Calculated properties

FeCo5Al6 (Cmmm), (010) surface, 12.0 Å film
functional: HISS
calculated electronic band gap: 0.00 eV

Sn3Sr5 (Fmmm, no. 69), H_i⁰, 32-atom cell, Sn-rich
functional: HSE06
remark: doubtful: it includes the strain energy of another functional's geometry
energy of formation: -0.61 eV

Mo2TiSi2C5 (P3m1, no. 156), Ga_Si (site 1 of 2), 1 in 8
functional: HISS
DOS near EF (about ±0.4 eV): 0.322 states/eV per atom

Rh3Mn2Ge (P-3m1, no. 164)
functional: PBEsol
length of lattice vector a: 4.234 Å
unit cell dimension c: 5.199 Å

Cu2NaKRb2As2 (Pm, no. 6)
functional: PBEsol
electron effective mass: 0.28 mₑ

FeHfGe (P4/nmm, no. 129)
functional: MACE-MPA-0 (machine-learned potential)
volume per atom: 15.7 A^3/atom

(101) ZnRu2O6 surface (P42/mnm, no. 136), 8.1 Å film
functional: HSE06
remark: doubtful
electron affinity (EA): 6.66 eV

silver antimony sulfide (AgSbS2) (P2/c, no. 13), (100) slab, 9.8 Å film
functional: MS1
remark: doubtful: it includes the strain energy of another functional's geometry
surface formation energy: 0.06 J m⁻²

(101) GaAuZr4 surface (P4/mcc, no. 124), 6.3 Å film
functional: PBEsol
surface formation energy: 1.78 J m⁻²

Ge7Si2C3 (Cm, no. 8), V_Ge⁰ (site 1 of 7), 36-atom cell
functional: LDA
DOS near EF (about ±0.4 eV): 0.106 states/eV per atom

GaMg2 (P-62m, no. 189), Pb_Mg (13-fold site), 1 in 18
functional: HSE03
remark: doubtful
DOS near EF (about ±0.4 eV): 0.303 states/eV per atom

(100) Ga2Ag2SSe3 surface (C2, no. 5), 16.3 Å film
functional: rev-vdW-DF2
electron affinity (EA): 5.02 eV

AlInSe3 (R3m, no. 160), nanosheet, 2 layers
functional: r²SCAN+D3(BJ)
energy of cleavage: 0.41 J m⁻²

Zr4GeSi (P4/mcc), neutral Kr interstitial, 24-atom cell
functional: HSE06
DOS near EF (about ±0.4 eV): 0.373 states/eV per atom

Ca4GeSe5 (I4), neutral H interstitial, 30-atom cell
functional: r2SCAN
maximum host-atom displacement: 0.607 Å

(010) SnZn5Sc6 surface (Cmmm, no. 65), 21.3 Å film
functional: LDA
calculated electronic band gap: 0.00 eV

HfAg2Cl6, V_Ag⁰ in a sheet, 36-atom cell, from the pure elements
functional: r2SCAN
energy of formation: 1.20 eV

(110) AlCuRhHf surface (F-43m, no. 216), 4.4 Å film
functional: PBEsol
surface formation energy: 1.83 J m⁻²

Ta5HfN6 (P-3m1, no. 164)
functional: r2SCAN
length of lattice vector a: 2.929 Å
unit cell dimension c: 17.66 Å

SrSbS2I (P21/m)
functional: r2SCAN
heat of formation: -1.30 eV/atom

AlSiCN (P3m1), (11-20) surface, 6.2 Å film
functional: WC
remark: doubtful: it includes the strain energy of another functional's geometry
surface formation energy: 2.59 J m⁻²

(110) Heusler AlCo2Ti surface, 6.1 Å film
functional: WC
DOS near EF (about ±0.2 eV): 0.859 states/eV per atom
largest local magnetic moment (spin contribution): 0.000 Bohr magnetons

Hf2TiSiO8 (I-4m2), Al substituting for Si, 1 in 4
functional: PET-OMat-S (machine-learned potential)
substitution energy E_sub: 1.35 eV

Nb4Mo8Ir3Rh (Cm)
functional: PET-MAD-S 1.6 (machine-learned potential)
bulk modulus B: 196 GPa